crystal & symmetry & functional & result \\
\hline
C₁₉H₁₁NO₂ & Pc & r²SCAN+rVV10 & mean Bader basin volume (C) 10.2 Å³; mean Bader basin volume (H) 6.5 Å³; mean Bader basin volume (O) 14.7 Å³; mean Bader basin volume (N) 22.1 Å³ \\
Y3Cu9Zn2 & Immm & r2SCAN & mean Bader basin volume (Y) 15.2 Å³; mean Bader basin volume (Cu) 16.1 Å³; mean Bader basin volume (Zn) 15.1 Å³ \\
Np₂Rb₃S₇ & Cmmm & r²SCAN+rVV10 & mean Bader basin volume (Rb) 27.7 Å³; mean Bader basin volume (Np) 17.6 Å³; mean Bader basin volume (S) 31.0 Å³ \\
AuGe & P6₃/mmc & r2SCAN & mean Bader basin volume (Au) 21.7 Å³; mean Bader basin volume (Ge) 17.6 Å³ \\
Cu₃Te₂Se & Imm2 & r2SCAN & mean Bader basin volume (Cu) 15.5 Å³; mean Bader basin volume (Te) 32.7 Å³; mean Bader basin volume (Se) 26.9 Å³ \\
AlPt₄Sc₂Ge & Amm2 & r2SCAN & mean Bader basin volume (Sc) 10.2 Å³; mean Bader basin volume (Pt) 23.0 Å³; mean Bader basin volume (Al) 5.7 Å³; mean Bader basin volume (Ge) 13.7 Å³ \\
In₂Ni₉La & P4/mbm & r2SCAN & mean Bader basin volume (La) 19.5 Å³; mean Bader basin volume (Ni) 12.6 Å³; mean Bader basin volume (In) 16.3 Å³ \\
YMgSn & P-62m & r2SCAN & mean Bader basin volume (Y) 19.2 Å³; mean Bader basin volume (Mg) 8.2 Å³; mean Bader basin volume (Sn) 49.0 Å³ \\
Ga₂Rb₂Sb₂O₇ & P3̄m1 & r2SCAN & mean Bader basin volume (Rb) 25.7 Å³; mean Bader basin volume (Ga) 9.2 Å³; mean Bader basin volume (Sb) 27.4 Å³; mean Bader basin volume (O) 17.5 Å³ \\
GaNiIr₂ & Fm3̄m & r2SCAN & mean Bader basin volume (Ir) 16.9 Å³; mean Bader basin volume (Ni) 9.4 Å³; mean Bader basin volume (Ga) 9.5 Å³ \\
Hf6Os7Al16 & Fm-3m & r2SCAN & mean Bader basin volume (Hf) 16.1 Å³; mean Bader basin volume (Os) 36.4 Å³; mean Bader basin volume (Al) 6.8 Å³ \\
Sc4RuAl & C2/c & r2SCAN & mean Bader basin volume (Sc) 15.1 Å³; mean Bader basin volume (Ru) 30.4 Å³; mean Bader basin volume (Al) 39.8 Å³ \\